Simulation summary

monoclinic Li2 N4 W1 Zr1 in Pc by r2SCAN (remark: without LO-TO splitting) -> highest-frequency Γ mode without LO–TO splitting 907 cm^-1
sulvanite Cu3VS4 by r2SCAN -> net magnetic moment μ 0.00 μB/atom
hexagonal Ga2 Ge1 Ni3 in P6/mmm, spin-orbit: if heavy by phonons alone in r2SCAN, at 300 K -> intrinsic (phonon-limited) resistivity ρ at room temperature 9.88 uOhm cm, r2SCAN electron mean free path at room temperature, including any spin-orbit correction 11.7 nm
rhombohedral boron monosulfide by r2SCAN+rVV10 -> calculated density 2.59 g/cm3, energy relative to the most stable decomposition products -43 meV per atom, cohesion energy 5.18 eV atom⁻¹
tetragonal Ag4 Zn1 in I4/m by r2SCAN -> shear modulus of elasticity 24 GPa, Young's modulus (Y) 66 GPa
tetragonal C2 Hf1 Ta1(001) surface in P4/mmm by r2SCAN -> specific surface energy 1.85 J/m2
monoclinic Ag1 La1 Se2 in P2_1/c by r2SCAN -> cell volume per atom 25.4 A^3/atom
orthorhombic Br3 S3 Ti1 Zr2 in Pmmn, wavelength: 633, thickness: 10 by r2SCAN+rVV10 -> difference in reflectivity between polarization directions at a wavelength of 633 nm 23 points